Computed values

At the r2SCAN+SOC level, Ti3Pt5 [#123] shows a D(E) averaged from about 0.2 eV below to about 0.2 eV above EF of 0.494 states/eV per atom.
At the PBEsol level, a (100)-oriented surface of ZrPS [#129] (film thickness 7.1 Å) shows a D(E) averaged from about 0.2 eV below to about 0.2 eV above EF of 0.339 states/eV per atom.